Calculated properties

formula	space group	method	result
PtAgCu2	No. 10	HSE12s	calculated energy gap 0.00 eV
CsAgC2	No. 131	r2SCAN meta-GGA	single-crystal elastic constant C33 13.48 GPa; single-crystal elastic constant C44 2.24 GPa; νH 0.309